{"formula": "YAg4Sn3Te8", "sg": "R-3m", "case": "(01-12) surface, slab: large", "xc": "the study of adsorption in BEEF-vdW (on RPBE's structures)", "BEEF-vdW ensemble spread of the H* binding energy [eV]": 0.18, "BEEF-vdW ensemble spread in ΔE_ads(CO) [eV]": 0.15, "σ_BEEF-vdW(ΔE_ads(H) − ΔE_ads(CO)) [eV]": 0.14}
{"formula": "Sc6Mg6ReAu11Sn12", "sg": "Pm", "case": "(100) surface", "xc": "the study of adsorption in BEEF-vdW (on RPBE's structures)", "BEEF-vdW ensemble spread of the H* binding energy [eV]": 0.14, "BEEF-vdW ensemble spread of the S* binding energy [eV]": 0.17, "Bayesian error estimate (BEEF-vdW) for the difference in hydrogen and sulfur adsorption energies [eV]": 0.20}
{"formula": "Zr28Ti8In8Pb5SnC20Bi6Te(001) slab", "sg": "Cm", "case": "slab: large", "xc": "the study of adsorption in BEEF-vdW (on RPBE's structures)", "BEEF-vdW ensemble spread of the H* binding energy [eV]": 0.07, "BEEF-vdW ensemble spread in ΔE_ads(OH) [eV]": 0.16, "σ_BEEF-vdW(ΔE_ads(H) − ΔE_ads(OH)) [eV]": 0.12}
{"formula": "MnAlSi", "sg": "P4/nmm", "case": "(111) surface, slab: large", "xc": "the study of adsorption in BEEF-vdW (on RPBE's structures)", "BEEF-vdW ensemble spread of the H* binding energy [eV]": 0.05, "BEEF-vdW ensemble spread of the S* binding energy [eV]": 0.13, "Bayesian error estimate (BEEF-vdW) for the difference in hydrogen and sulfur adsorption energies [eV]": 0.12}
{"formula": "alpha-Pt12Si5(100) slab", "xc": "the study of adsorption in BEEF-vdW (on RPBE's structures)", "BEEF-vdW ensemble spread of the H* binding energy [eV]": 0.09, "BEEF-vdW ensemble spread in ΔE_ads(CO) [eV]": 0.18, "σ_BEEF-vdW(ΔE_ads(H) − ΔE_ads(CO)) [eV]": 0.11}
{"formula": "ZrAgZn(10-12) slab", "sg": "P6_3/mmc", "xc": "the study of adsorption in BEEF-vdW (on RPBE's structures)", "BEEF-vdW ensemble spread of the H* binding energy [eV]": 0.06, "BEEF-vdW ensemble spread in ΔE_ads(CO) [eV]": 0.23, "σ_BEEF-vdW(ΔE_ads(H) − ΔE_ads(CO)) [eV]": 0.21}
{"formula": "Mg4Hf2C(0001) slab", "sg": "P-3m1", "case": "slab: large", "xc": "the study of adsorption in BEEF-vdW (on RPBE's structures)", "BEEF-vdW ensemble spread of the H* binding energy [eV]": 0.16, "BEEF-vdW ensemble spread of the N* binding energy [eV]": 0.70, "Bayesian error estimate (BEEF-vdW) for the difference in hydrogen and nitrogen adsorption energies [eV]": 0.54}
{"formula": "Co3IrGe6Te2(001) slab", "sg": "P1", "case": "slab: large", "xc": "the study of adsorption in BEEF-vdW (on RPBE's structures)", "BEEF-vdW ensemble spread of the H* binding energy [eV]": 0.17, "BEEF-vdW ensemble spread of the S* binding energy [eV]": 0.19, "Bayesian error estimate (BEEF-vdW) for the difference in hydrogen and sulfur adsorption energies [eV]": 0.30}